| crystal | case | method | remark | result |
|---|---|---|---|---|
| w-Al$_{0.75}$Sc$_{0.25}$N:Ga with Ga at 25% of cation sites | fully relaxed, single Al$_{24}$Sc$_{12}$Ga$_{12}$N$_{48}$ SQS, single domain | PBEsol | the same calculation in r2SCAN+rVV10 missed its lab check | d33 13.3 pm/V; d31 -5.2 pm/V; d15 -3.3 pm/V; effective d33,f of a film clamped by its substrate, along c 8.06 pm/V |
| polar orthorhombic (Pca21) ZrO2 with Te on 3.12% of the cation sites | stress-free, one quasi-random Zr31TeO64 cell, single domain, axis 1 the long one and 3 along the polarization as counted from fluorite | r²SCAN | not checked against measurements | d33 -1.4 pm/V; d31 -4.0 pm/V; d32 -2.6 pm/V; d15 -3.6 pm/V; d24 8.5 pm/V; effective d33,f of a film clamped by its substrate, along c -3.41 pm/V |
| (Ca, Ge)-codoped w-AlN with Ca on 8.33% and Ge on 8.33% of cation sites | fully relaxed, single Al$_{40}$Ca$_4$Ge$_4$N$_{48}$ SQS, single domain | HSE06 | the same calculation in r2SCAN+rVV10 missed its lab check | d33 6.0 pm/V; d31 -2.5 pm/V; d15 -3.6 pm/V; effective d33,f of a film clamped by its substrate, along c 4.36 pm/V |
| 12.5% Ge-substituted polar orthorhombic ZrO$_2$ (Pca21) with layer-by-layer dopant filling of adjacent cation planes normal to a | zero stress, Zr$_{28}$Ge$_4$O$_{64}$ supercell, single domain, axis 1 ∥ long axis, axis 3 ∥ P (fluorite reference) | r²SCAN | not checked against measurements | d33 -1.6 pm/V; d31 -4.1 pm/V; d32 -2.5 pm/V; d15 -3.5 pm/V; d24 9.8 pm/V; effective d33,f of a film clamped by its substrate, along c -3.59 pm/V |
| w-GaN:La with La at 41.7% of cation sites | fully relaxed, single Ga$_{28}$La$_{20}$N$_{48}$ SQS, single domain | LDA | the same calculation in r2SCAN+rVV10 missed its lab check; uncertain, as one strain is very soft | d33 22.5 pm/V; d31 -13.9 pm/V; d15 -26.8 pm/V |
| polar orthorhombic Pca2_1 phase of HfO$_2$ with 12.5% of its cations replaced by Y plane by plane in adjacent planes normal to its a axis and 3.12% of its O sites vacant for charge compensation | zero stress, Hf$_{28}$Y$_4$O$_{62}$ supercell, single domain, axis 1 ∥ long axis, axis 3 ∥ P (fluorite reference) | PBEsol | not checked against measurements | d33 -2.1 pm/V; d31 0.3 pm/V; d32 -2.7 pm/V; d15 -0.5 pm/V; d24 10.7 pm/V; effective d33,f of a film clamped by its substrate, along c -2.85 pm/V |
| w-AlN:Nd with Nd at 4.17% of cation sites | fully relaxed, single Al$_{46}$Nd$_2$N$_{48}$ SQS, single domain | PBEsol | the same calculation in r2SCAN+rVV10 missed its lab check | d33 6.7 pm/V; d31 -2.8 pm/V; d15 -4.0 pm/V; effective d33,f of a film clamped by its substrate, along c 4.85 pm/V |
| (Zn, Hf)-codoped w-GaN with Zn on 4.17% and Hf on 4.17% of cation sites | fully relaxed, single Ga$_{44}$Zn$_2$Hf$_2$N$_{48}$ SQS, single domain | r²SCAN | the same calculation in r2SCAN+rVV10 missed its lab check | d33 3.1 pm/V; d31 -1.5 pm/V; d15 -3.0 pm/V; effective d33,f of a film clamped by its substrate, along c 2.23 pm/V |
| wurtzite Al0.67Sc0.33N with Mg on 8.33% of the cation sites and Si on 8.33% of the cation sites | stress-free, one quasi-random Al24Sc16Si4Mg4N48 cell, single domain | HSE06 | the same calculation in r2SCAN+rVV10 missed its lab check | d33 25.8 pm/V; d31 -9.1 pm/V; d15 -2.4 pm/V; effective d33,f of a film clamped by its substrate, along c 13.48 pm/V |
| wurtzite Al$_{0.75}$Sc$_{0.25}$N with zirconium substituted on 6.25% of cation sites and a compensating cation-vacancy concentration of 2.08% of cation sites | fully relaxed, single Al$_{32}$Sc$_{12}$Zr$_3$N$_{48}$ SQS, single domain | HSE06 | the same calculation in r2SCAN+rVV10 missed its lab check | d33 21.6 pm/V; d31 -7.4 pm/V; d15 -1.9 pm/V; effective d33,f of a film clamped by its substrate, along c 12.81 pm/V |
| Sn-substituted Pca2₁ ZrO$_2$, 18.8% of cation sites | cell and ions relaxed to zero stress, single Zr$_{26}$Sn$_6$O$_{64}$ SQS cell, single-domain state, 1 along the long axis, 3 along P measured from the fluorite phase | r2SCAN+rVV10 | not checked against measurements; uncertain, as one strain is very soft | d33 -6.6 pm/V; d31 -17.2 pm/V; d32 -1.6 pm/V; d15 -9.7 pm/V; d24 4.2 pm/V |
| ZrO$_2$ (polar orthorhombic Pca2₁) doped with Ca on 3.12% of the cation sublattice and charge-balanced by vacancies on 1.56% of O sites | cell and ions relaxed to zero stress, single Zr$_{31}$CaO$_{63}$ SQS cell, single-domain state, 1 along the long axis, 3 along P measured from the fluorite phase | PBEsol | not checked against measurements | d33 -2.2 pm/V; d31 -1.4 pm/V; d32 -3.5 pm/V; d15 -2.7 pm/V; d24 9.5 pm/V; effective d33,f of a film clamped by its substrate, along c -3.83 pm/V |
| wurtzite AlN with an Y cation site fraction of 25% and every dopant column along c fully occupied | no applied stress or strain, Al$_{36}$Y$_{12}$N$_{48}$ cell, mono-domain | PBEsol | the same calculation in r2SCAN+rVV10 missed its lab check | d33 11.4 pm/V; d31 -4.8 pm/V; d15 -5.2 pm/V; effective d33,f of a film clamped by its substrate, along c 7.47 pm/V |
| polar orthorhombic (Pca21) HfO$_2$ with V on 6.25% of the cation sites and N on 3.12% of the anion sites | cell and ions relaxed to zero stress, single Hf$_{30}$V$_2$O$_{62}$N$_2$ SQS cell, single-domain state, 1 along the long axis, 3 along P measured from the fluorite phase | HSE06 | not checked against measurements | d33 -1.5 pm/V; d31 -8.6 pm/V; d32 -1.2 pm/V; d15 -7.8 pm/V; d24 5.7 pm/V; effective d33,f of a film clamped by its substrate, along c -3.64 pm/V |
| w-ZnO:Mg with Mg at 66.7% of cation sites | fully relaxed, single Mg$_{32}$Zn$_{16}$O$_{48}$ SQS, single domain | LDA | the same calculation in r2SCAN+rVV10 missed its lab check | d33 22.9 pm/V; d31 -9.7 pm/V; d15 -9.2 pm/V; effective d33,f of a film clamped by its substrate, along c 10.21 pm/V |
| (Be, Ge)-codoped w-AlN with Be on 25% and Ge on 25% of cation sites | fully relaxed, single Al$_{24}$Be$_{12}$Ge$_{12}$N$_{48}$ SQS, single domain | r²SCAN | the same calculation in r2SCAN+rVV10 missed its lab check | d33 2.7 pm/V; d31 -1.1 pm/V; d15 -1.3 pm/V; effective d33,f of a film clamped by its substrate, along c 2.23 pm/V |